Computed values

Compound & Symmetry & System & Functional & Remark & Total spin moment per cell [μB] & Maximum atom-resolved spin moment [μB] \\
\hline
Li2TeI6 & - & neutral Li-on-Te antisite in a sheet, 63-atom cell & DFT-PBEsol & - & 3 & 0.283 \\
CrMgF6 & P312 & neutral F vacancy, 24 atoms per supercell & DFT-r2SCAN & - & 7 & 2.181 \\
SrY2Te4 & P2/m & neutral Y vacancy (site 2 of 2), 28-atom cell & DFT-PBEsol & doubtful & 1.042 & 0.079 \\
MgS2O7 & P-1 & Sb substituting for Mg (site 1 of 2), 25% Sb & DFT-r2SCAN & - & 1 & 0.326 \\